[HISS] V3B4 (space group C2/m): calculated band-gap energy = 0.00 eV
[MS0] Li2RaGeSe4 (space group I-42m): hole effective mass (harmonic mean over directions) = 0.878 m₀
[r²SCAN] FrYPo2 (space group P63/mmc), neutral Po vacancy, 32-atom cell (remark: doubtful: the moment doesn't fit the electron count, so bands are partly filled on this k-mesh): total magnetization of the cell = 0.667 μB, highest spin magnetic moment among all atomic sites = 0.055 μB
[PET-OMat-S (machine-learned potential)] InGa3 (space group P4mm), Sn substituting for In, 1 in 8 (remark: doubtful: it relaxed to a cell whose proportions differ from the given one's by over 8%): ΔE_sub = 0.04 eV
[HSE] Y4Ru2Ag (space group R-3m) (remark: doubtful: it includes the strain energy of another functional's geometry): formation energy = -0.36 eV atom⁻¹
[r²SCAN] MgYPd (001) surface (space group Pnma), 4.3 Å thick layer: mean nearest-neighbour (NN) spacing = 2.688 angstrom, height difference between the highest and lowest nuclei in the film = 2.592 angstrom, closest atom–atom distance = 2.650 angstrom
[LDA] NbAu2 (space group P6/mmm), Co substituting for Au, 1 in 18 (remark: doubtful: it includes the strain energy of another functional's geometry): ΔE_sub = 0.17 eV
[vdW-DF2] ScNiGa2 (space group Cmcm), (001) surface, 6.4 Å film: near-Fermi-level density of states (DOS, window half-width ≈ 0.2 eV) = 0.890 states/eV per atom
[GGA-PBEsol] MgPtAl5 (space group P4/mmm), neutral Mg-on-Pt antisite defect, 28-atom cell, μi = μi(pure element): formation energy = 4.30 eV
[SevenNet-l3i5 (machine-learned potential)] Mn2CoNi3Au2N (space group Fmm2) (remark: doubtful: it relaxed to a cell whose proportions differ from the given one's by over 8%): formation energy = -0.02 eV atom⁻¹
[MACE-MPA-0 (machine-learned potential)] Cu2CoBr4 (space group I-42m): lowest zone-center optical phonon frequency (negative if imaginary) = 43.82 cm^-1
[DD-r²SCANH] HgAsP (space group P3m1), Bi substituting for P, 1 in 9: calculated largest spacing between adjacent energy levels near the Fermi level = 0.409 eV, calculated energy separation between the highest filled and lowest empty states = 0.409 eV
[HISS+SOC] SrOs2O6 (space group P-31m), (11-20) surface, 10.6 Å film (remark: doubtful: the cells may differ in a second way, such as a distortion that only some of them made, so their differences needn't come from the stated change): IP = 4.99 eV
[r²SCAN] TaNbNi10 (space group P-1): mass per unit volume = 10.35 g/cm³, mean nearest-neighbour (NN) spacing = 2.488 angstrom, a = 4.410 angstrom, b-axis length = 5.657 angstrom, unit-cell parameter c = 6.216 angstrom, avg. distance from Ta to its 12 NNs = 2.551 angstrom
[GAM] HfZrCN (space group I-4m2), neutral Hf-on-Zr antisite defect (next to 4 C and 2 N), cell size N_atoms = 32: near-Fermi-level density of states (DOS, window half-width ≈ 0.4 eV) = 0.240 states/eV per atom
[r²SCAN+rVV10] NbWSe3Te (space group P3m1), As on the Te site (site 2 of 2), 1-in-6 replacement: ΔE_sub = 0.73 eV